Calculated properties

According to r2SCAN+DMFT at 600 K, α-manganese(II) molybdate (double counting: following, bands: r2scan, kelvin: 600) has a proportion of states on the magnetic ions at the poorer edge of the DMFT band gap, defined as 0 if the gap is absent or set by a broad band of 2 %.